Simulation summary

Calculations on Ir3Co4 (space group R3m) with DFT-LDA yield a DOS within ~0.4 eV of E_F of 1.320 states/eV per atom, a spin polarization near the Fermi level of -21.03 % and a largest local magnetic moment (spin contribution) of 1.618 μ_B. With DD-PBE0, we obtain for the Cd_Ga defect in corundum-type Ga2O3 (1 in every 28 substituted) a computed widest band gap in the vicinity of the Fermi level of 3.755 eV, a computed gap between the highest occupied and lowest unoccupied levels of 0.000 eV, a total spin moment per cell of 1 μ_B and a largest local magnetic moment (spin contribution) of 0.128 μ_B. When undoped Ga2O3 (α, corundum, R-3c) is measured, the band gap is 5.1 eV.